| Compound | Space group | Case | Method | Remark | Result |
|---|---|---|---|---|---|
| VOF | No. 92 | (001) facet, 7.6 Å film | r2SCAN | - | ionization potential (IP) 3.73 eV |
| BaSrSi | Pnma | (100) surface, 16.8 Å film | PBEsol | - | electron affinity χ 1.75 eV |
| ScAlN2 | No. 156 | (11-20) facet, 5.0 Å film | HSE06 | - | theoretical minimum direct energy gap 2.817 eV |
| PdIn4 | P4/nbm | (101) surface, 8.5 Å film | r2SCAN | - | theoretical energy gap 0.00 eV |
| Pd5SnSi | No. 123 | neutral point defect V_Pd (12-fold site), 28-atom cell | r2SCAN | - | avg. 1NN radial relaxation around the defect (+ outward, − inward) -0.028 Å; maximum host-atom displacement 0.037 Å |
| HfNiP | No. 187 | - | r2SCAN | - | D(E) averaged from about 0.4 eV below to about 0.4 eV above EF 0.456 states/eV per atom |
| NiAs-type ScTe | P63/mmc | - | r2SCAN-L | - | D(E) averaged from about 0.2 eV below to about 0.2 eV above EF 0.788 states/eV per atom; Fermi velocity averaged over the Fermi surface 3.318 10⁵ m/s |
| RuB | P-6m2 | Mo substituting for Ru, 1 in 18 | PBEsol | - | substitution energy 0.72 eV |
| MoPd5Cu2 | No. 69 | - | MACE-MPA-0 (machine-learned potential) | - | average volume per atom 14.5 A^3/atom |
| HfAuIn | Cmcm | (001) surface, 5.1 Å film | HSE06 | doubtful: it includes the strain energy of another functional's geometry | surface energy per unit area 1.40 J/m2 |
| Ag4Cu | No. 12 | - | PET-OMat-S (machine-learned potential) | - | E_f 0.04 eV/atom |
| AgAlTeSe | No. 24 | - | LDA | - | E_f -0.38 eV/atom |
| Be3HgS4 | No. 215 | - | r2SCAN | - | electron effective mass m* 0.22 mₑ |
| stannite Cu2ZnSiTe4 | - | point defect S_Te, 1 in 16 | PBEsol | - | theoretical HOMO-LUMO gap 0.197 eV |
| AlBNP | No. 156 | (11-20) facet, 7.9 Å film | TPSS | - | ionization potential (IP) 5.17 eV |
| SbAsTe3 | C2/m | S substituting for Sb, 1 in 6 | HSE06+D3(BJ) | - | theoretical HOMO-LUMO gap 0.000 eV |